{"compound": "V_O + 2 H near the a-HfO₂/a-SiO₂ interface", "system": "0.3 Å into the amorphous HfO2 from interface 1", "method": "HSE06 hybrid DFT", "remark": "one site in one model; a lower structure may be missing; not checked against measurements", "binding energy (positive if bound) relative to 2 separate atoms of interstitial H 4.0 Å into the amorphous SiO₂, Fermi level at mid-gap of amorphous HfO₂ [eV]": 1.11}